HfZr3C4 (Pm-3m), (100) surface by DFT-r2SCAN (remark: on the HfZrC2 side of (100)) -> energy barrier for dissociating gaseous NH3 on the surface (r²SCAN) 0.00 eV
SrLaCu2Ge2N2 (P4mm), (111) surface by DFT-r2SCAN (remark: on the second side of (111), with the saddle 0.17 eV below the gas) -> energy barrier for dissociating gaseous NH3 on the surface (r²SCAN) 0.00 eV
Ba3SrSi2 (P21/m), (100) surface by DFT-r2SCAN (remark: on (100), with the saddle 0.08 eV below the gas) -> energy barrier for dissociating gaseous NH3 on the surface (r²SCAN) 0.00 eV
Ba5Hg3O (P4/nmm), (001) surface by DFT-r2SCAN (remark: on the BaO side of (001), with the saddle 0.37 eV below the gas) -> energy barrier for dissociating gaseous NH3 on the surface (r²SCAN) 0.00 eV
W2Mn4Si5 (Ibam), (100) surface by DFT-r2SCAN (remark: on (100), N next to Mn, H to Mn and W) -> energy barrier for dissociating gaseous NH3 on the surface (r²SCAN) 0.46 eV, r2SCAN E_act for NH3_ads dissociation 1.60 eV, E_TS for NH3 dissociation in r2SCAN 0.46 eV
CaHf4CN4 (R-3m), (0001) surface by DFT-r2SCAN (remark: on (0001), with the saddle 0.26 eV below the gas) -> energy barrier for dissociating gaseous NH3 on the surface (r²SCAN) 0.00 eV
LiReO3 (P2/c), (010) surface by DFT-r2SCAN (remark: on (010), with the saddle 0.04 eV below the gas) -> energy barrier for dissociating gaseous NH3 on the surface (r²SCAN) 0.00 eV
hafnium diarsenide (HfAs2) (Pnma), (210) surface by DFT-r2SCAN (remark: on (210), with the saddle 0.32 eV below the gas) -> energy barrier for dissociating gaseous NH3 on the surface (r²SCAN) 0.00 eV
Th3UC4 (Cmmm), (201) surface by DFT-r2SCAN (remark: on (201), with the saddle 0.26 eV below the gas) -> energy barrier for dissociating gaseous NH3 on the surface (r²SCAN) 0.00 eV
Li4SrO (P4/nmm), (110) surface by DFT-r2SCAN (remark: on (110), with the saddle 0.04 eV below the gas) -> energy barrier for dissociating gaseous NH3 on the surface (r²SCAN) 0.00 eV
Fe3Al3Si2 (P1), (10-1) surface by DFT-r2SCAN (remark: on the first side of (10−1), with the saddle 0.38 eV below the gas) -> energy barrier for dissociating gaseous NH3 on the surface (r²SCAN) 0.00 eV
orthorhombic perovskite PrTiO3, (100) surface by DFT-r2SCAN (remark: on (100), with the saddle 0.56 eV below the gas) -> energy barrier for dissociating gaseous NH3 on the surface (r²SCAN) 0.00 eV